[r2SCAN+rVV10 on r2SCAN geometries] aluminum (space group Fm-3m, No. 225), brittle cleavage along a (111) sheet of In solutes occupying Al lattice sites, 3.63 In atoms/nm² (1 per 4 primitive surface cells), charge-neutral supercell, cleaved between atomic layers 2.30 Å apart (remark: not checked against measurements): change in the work of rigid separation from the pure host value, per indium atom = -0.61 eV, maximum traction under rigid separation (estimated at the r2SCAN peak-traction opening) = 11.0 GPa, peak traction change Δσ_max/σ_max,0 relative to the pure crystal (estimated at the r²SCAN peak opening) = -21.5 %
[r2SCAN meta-GGA] gold (space group Fm-3m, No. 225), brittle cleavage along a (111) sheet of In solutes occupying Au lattice sites, 3.39 In atoms/nm² (1 per 4 primitive surface cells), charge-neutral supercell, cleaved between atomic layers 2.38 Å apart (remark: not checked against measurements): change in the work of rigid separation from the pure host value, per indium atom = -0.55 eV, ideal cleavage strength (rigid separation) = 10.5 GPa, peak traction change Δσ_max/σ_max,0 relative to the pure crystal = -19.0 %